| Compound | Space group | System | Theory | Remark | Result |
|---|---|---|---|---|---|
| In2O3 (amorphous) | - | O atom (bonded to 3 In; to 4 In without the defect; 3.81 Å from the defect) at an O vacancy (charge 0; the missing O was bonded to 4 In; nearest metals In at 1.6 Å, In at 1.8 Å, In at 2.2 Å, In at 2.5 Å and In at 3.6 Å) | LAK on r2SCAN geometries | such values missed their lab check; a learned potential made the glass | ¹⁷O quadrupolar coupling constant C_Q 3.94 MHz |
| interstitial F in amorphous In-Ga-Zn oxide (In:Ga:Zn = 1:4:1) | - | mean over sites, Fermi level at the conduction band minimum, against ½F2 | r2SCAN | a learned potential made the glass; not checked against measurements | E_f (q = -1) -3.41 eV |
| CH3CH2CH2 adsorbed on the Mo (321) facet | - | - | rev-vdW-DF2 | - | net adsorbate charge (Bader partitioning of the electron density) -0.44 e; change in work function due to adsorption of one adsorbate per 1.11 nm² -0.49 eV; upper end of the adsorbate's harmonic vibrational spectrum 3010 1/cm |
| Cl atom transfer from adsorbed MoO2Cl2 to the Si-terminated Mo5Si3(110) surface, leaving MoO2Cl* | - | - | RPBE//rev-vdW-DF2 | the barrier may be too low, as DFT didn't follow the whole path; it probably has a faster way to split | activation energy from the adsorbed reactant 0.21 eV; Ea,app (from the gas-phase reactant) -0.48 eV |
| an O vacancy near the interface of amorphous SiO2 on amorphous InGaZnO4 (model 2) | - | 5.4 Å into the amorphous SiO2 from interface 1, total charge 0, reaction: Si-Si + NH3 → Si-NH2 + H-Si | r2SCAN + transition-state theory with a kT/h prefactor | one path at one site in one model; not checked against measurements | log10(kf/s⁻¹) with zero-point energy correction at 125 °C -17.0; log10(kf/s⁻¹) with zero-point energy correction at 400 °C -4.6; log10 of the backward rate constant in s⁻¹, including ZPE correction, at 125 °C -11.2; log10 of the backward rate constant in s⁻¹, including ZPE correction, at 400 °C -1.1 |
| SiO2 (silica) | P3121 | alpha-quartz form, loaded perpendicular to (0001), transverse cell dimensions held constant | r2SCAN | - | dilatation at 15% applied strain in tension 15.0 %; dilatation at 18% applied strain in tension 18.0 %; dilatation at 21% applied strain in tension 21.0 %; dilatation at 24% applied strain in tension 24.0 %; dilatation at 27% applied strain in tension 27.0 %; dilatation at 30% applied strain in tension 30.0 % |
| reaction HCl + Ga(OH)2(PH2)(H2O) → PH3 + GaCl(OH)2(H2O) in aqueous solution | - | 1 M in pure H2O, no dissociation, no explicit solvent waters | ωB97M-V/SMD//B3LYP-D4 | checked against only a few measurements | reaction free energy at 25 °C -83.5 kJ mol⁻¹; electronic reaction energy -81.9 kJ mol⁻¹ |
| gas-phase DEA reaction RhFCl2 + e⁻ → RhFCl + Cl⁻ | - | - | PBE0-D3(BJ)//ωB97X-D3(BJ) | not checked against measurements | thermochemical onset at 0 K -1.40 eV |
| amorphous In-Ga-Zn oxide (In:Ga:Zn = 2:2:1) | - | Ga atom (bonded to 4 O at 1.82 to 1.88 Å), defect-free, quenched sample 7 | LAK on r2SCAN geometries | such values missed their lab check; a learned potential made the glass | nuclear quadrupole coupling constant C_Q of ⁷¹Ga 16.3 MHz |
| aqueous conversion of [Ba(NH3)(H2O)8]²⁺ (capped square antiprismatic, singlet) to [Ba(NH3)(H2O)6]²⁺ (capped trigonal prismatic, singlet) | - | equation balanced using liquid H2O | r2SCAN-D4/SMD//B3LYP-D4 with no outer waters | not checked against measurements | standard ΔG at 25 °C -8.8 kJ mol⁻¹ |
| SiHCl3 on 1 ML H-capped Si(111) (one H atop each top Si) | - | molecular adsorbate, areal density 0.87 nm⁻² | ωB97M-V//r2SCAN+rVV10 | not checked against measurements | adsorption energy E_ads (negative = exothermic) -0.32 eV |
| antipolar Hf0.5Zr0.5O2, orthorhombic, SG 61 (Pbca) | - | epitaxial constraint: polar phase (001), biaxial strain +3%, orientation of lowest energy for this phase, 1 SQS, Hf16Zr16O64 | r2SCAN+rVV10 | not checked against measurements | relative energy with respect to the ferroelectric Pca2_1 film -26.2 meV per formula unit |
| aluminum (110) surface, bare before adsorption, with 17.8 × 10¹⁴ Br atoms/cm² adsorbed | - | removal of one surface atom as AlBr3(g), 0.90 nm² supercell | r2SCAN+rVV10 | not checked against measurements; a rebuilt layer, which a real surface needn't reach; an upper bound | ΔE_removal at the most favorable site found, with any ligands drawn from the surface -0.91 eV |
| clean (0001) surface of ruthenium | - | C atom (bonded to 3 H and N, and to Ru of the surface; one of 2 alike) of intact adsorbed Ta(NMe2)5, θ = 0.99 nm⁻² | PBEsol ΔSCF on r2SCAN+rVV10 geometries | its lab check passed, but had no case like this; at best metastable, as a reacted form is lower | carbon 1s electron binding energy below the Fermi level after calibration against a single experimental peak 285.10 eV |
| zincblende GeSi | - | nitrogen replacing germanium | DD-RSH-CAM | a charge may not be stable; this method missed its lab check | most positive thermodynamically stable charge state 1 e |
| amorphous indium gallium oxide with an atomic In:Ga ratio of 1:5 | - | H atom (neighbours Ga at 1.66 Å (which has 5 O), In at 2.29 Å (6 O); nearest O at 2.43 and 2.48 Å) at interstitial H (charge -1; as H on metal; nearest metals Ga at 1.7 Å, In at 2.3 Å, Ga at 2.5 Å, In at 2.8 Å and In at 3.1 Å) | LAK on r2SCAN geometries | such values missed their lab check, which had only other elements; a learned potential made the glass; usually not the lowest form at this charge | quadrupolar coupling C_Q(²H) 0.053 MHz; EFG tensor asymmetry 0.40 |